First-principles data

PBEsol gives ScAuGaAl4 (P4/mmm) an intrinsic resistivity at 300 K of 27 uOhm cm. PBEsol gives NaBO2 (Cc) a bulk modulus B0 of 42 GPa. r²SCAN+rVV10 predicts that PtNi (R-3m) (under biaxial strain of -0.5% in the (11-20) plane) has a V/N of 13 A^3/atom. PBEsol predicts that TaZr4TiN6 (P4mm) (remark: without LO-TO splitting) has a highest-frequency Γ mode without LO–TO splitting of 635 1/cm. When K3Sb (P63/mmc) is measured, the band gap is 1.1 eV (α). r²SCAN50 predicts that hexagonal K3Sb has a calculated band gap of 2.6 eV. MACE-MPA-0 (machine-learned potential) predicts that Sc3PtO (Pm-3m) has a formation energy per atom of -1.8 eV atom⁻¹. revPBE0 gives KNa2Au3Sb2 (R-3m) a calculated band gap of 1.4 eV. PET-OMat-S+D3(BJ) (machine-learned potential) gives CuC4N3 (Ima2) a V/N of 14 A^3/atom. BEEF-vdW gives Ca3CuSn2 (P4/mmm) a formation energy per atom of -0.4 eV atom⁻¹. PBEsol gives TaPt (Cmcm) (biaxially strained by +3% in the (010) plane, cell otherwise fixed) a N(E) within ~0.2 eV of EF of 0.914 states/eV per atom, a mean magnitude of the group velocity on the Fermi surface of 3.250 10⁵ m/s, a strain energy of 47.62 meV/atom and an average of the two in-plane principal stresses (tension taken as positive) of 14.41 GPa. PBEsol predicts that CaPdAgGa (R3m) (lattice parameters set to CaPdCuGa values) has a N(E) within ~0.2 eV of EF of 0.471 states/eV per atom, a mean magnitude of the group velocity on the Fermi surface of 7.196 10⁵ m/s, a free-carrier plasma energy averaged over all directions of 6.441 eV, a Drude ħω_p (ab-plane component) of 7.295 eV, a ħω_p,c of 4.244 eV and a ρ × λ (directional average) of 10.21 10⁻¹⁶ Ω m². rMS-RPBEl gives NiGe (P213) (lattice parameters set to RhGe values) (remark: doubtful: the average over energy may be far from the value at the Fermi level itself, and can even change the other way) a N(E) within ~0.2 eV of EF of 0.486 states/eV per atom.